How well do first-principles methods describe γ′-Ni4N?

Lattice constant a. Calculations give 3.691 Å with r²SCAN, 3.73 Å with PBE and 3.675 Å with PBEsol. Experiment gives 3.72 Å (cubic, Fe4N type).